Simulation summary

YScGa₄N₆ in Cm, No. 8, +2.4% (001) biaxial strain by GGA-PBE -> hole effective mass mh* harmonically averaged over directions 1.539 m₀, ΔE vs. the undeformed cell 11.60 meV/atom, average in-plane normal stress (+ tensile, − compressive) 6.048 GPa
Hf₂Se₃S, freestanding sheet, uniaxial strain of +0.8% parallel to the shortest primitive vector by GGA-PBE -> average electron effective mass 0.34 m₀